First-principles data

With r2SCAN, we obtain for a Zn atom (bonded to 5 O; 3.94 Å from the defect) at an O vacancy (charge 0; the missing O was bonded to 2 In and 1 Zn; nearest metals In at 1.8 Å, In at 1.8 Å, Zn at 2.9 Å, Zn at 3.4 Å and Ga at 3.6 Å) in amorphous InGaZnO4 (remark: such values missed their lab check; a learned potential made the glass) a ⁶⁷Zn C_Q of -18.4 MHz and a quadrupole asymmetry parameter η of 0.77.